Computed values

Calculations on In3VNi2Se6 (space group P-62m) with LDA (remark: doubtful: the cell and its end members may not have kept one structure) yield an enthalpy of mixing ΔH_mix from the P-6m2 end members InVSe2 and InNiSe2 of 42.15 meV atom⁻¹.